Computed values

amorphous As<sub>2</sub>Se<sub>3</sub> network, reaction As-As + HF → As-F + H-As of one molecule with one As-As bond, one 2.55 Å As–As bond picked for a low transition state, attacked As bonded to 2 Se and 1 As, leaving As bonded to 2 Se and 1 As at 101° and 103° to the bond | r2SCAN on r2SCAN+rVV10 geometries (remark: barely checked against measurements; a learned potential made the glass; other bonds change too; probably about 0.2 eV too low, to judge by coupled cluster on molecules; the highest of 3 saddles) | transition state energy E<sub>TS</sub> (referenced to the free gas and pristine glass): 0.89 eV | barrier height from the molecule's lowest-energy configuration adjacent to the bond: 1.22 eV
substitutionally Ce-doped MgZnO<sub>2</sub> (Pmc21, 12.5% of Zn sites, 2.6×10²¹ cm⁻³), long-range-ordered alloy, regularly spaced neutral dopants, constrained to the pristine r2SCAN cell, no SO coupling | r2SCAN meta-GGA (remark: the same calculation in HSE06 missed its lab check; dopant states pin the Fermi level, so the carrier count is an estimate) | computed doping-induced band gap change between the host-like band edges: 0.218 eV